Calculated properties

Task: estimate the r2SCAN result for Y2Mo3O12 (space group R-3c) (window: 120 400).
Answer: dS/dΩ of the strongest Raman line within 120–400 cm⁻¹ 44.5 10⁻⁹ per cm and steradian, total Raman scattering efficiency in the 120–400 cm⁻¹ range (excluding LO modes) 183.2 10⁻⁹ per cm and steradian, Raman area ratio A_peak/A_total (strongest peak within 120–400 cm⁻¹ over full spectrum) 7 % and highest Γ-point phonon frequency without LO–TO splitting 988 cm⁻¹